[r²SCAN+rVV10] amorphous SiO2 with 4.1×10¹⁴ OH/cm², bis(ethylcyclopentadienyl)ruthenium adsorbed on a full inhibitor layer of pivalic acid (bound by tBuCOOH + OH* → C5H9O2* + H2O; 2.8 per nm²), less one molecule per cell,, surface cell area 1.45 nm² (remark: one patch of a glass that a learned potential made; the slab has a lower form): nearest-neighbor distance from the molecule's H to surface O = 2.48 angstrom, precursor Ru height above the top non-hydrogen atom of the undisturbed layer = 0.1 angstrom, net QTAIM (Bader) charge of the adsorbed species = 0.01 e